Computed values

Crystal; System; Method; Remark; d_min(O–Ru), adsorbate O to surface Ru [Å]; r(O–O) within the adsorbate [Å]
O2 adsorbed on Ru(0001) precovered with 2.0 tmm per nm²; 1.02 nm² cell, tmm: trimethylenemethane; rev-vdW-DF2; "an adsorbed state may be short-lived; it may split as it lands"; 1.95; 1.54